Simulation summary

We ran DFT (PBEsol) on rhombohedral Ni<sub>3</sub>Sn<sub>2</sub>P<sub>2</sub> (R-3m) and found that its average volume per atom is 15.1 Å^3/atom.